- KZr(HPO4)(PO4) in P2/c: HSE06 hybrid DFT calculated least direct gap 6.19 eV, calculated band gap with spin-orbit coupling 6.18 eV
- trigonal RbBaDyBr₆ in P-31c, no. 163: r²SCAN+rVV10 volume 40.1 Å³/atom